DFT results

HSE06 ΔSCF on r2SCAN+rVV10 geometries predicts that a Se atom (in C3H9ClSbSeSi; bonded to Si and Sb; accepting an H bond from O) of the adsorbed product of the step O-SbCl2* + Se(SiMe3)2 → O-SbCl(Se(SiMe3))* + SiMe3Cl (earlier: SbCl3 binds at O-H and loses Cl as HCl) on α-cristobalite SiO2(101) slab with single (Q3) silanols at a coverage of 4.9 nm⁻² (coverage 0.61 per nm²) (remark: not checked against measurements; the product may have lower forms; less sure, as electrons probably drifted into a level that the hole pulls down) has a core-level Se 3d5/2 binding-energy shift (relative to Se bonded to 2 Si in gaseous Se(SiMe3)2) of 0.04 eV.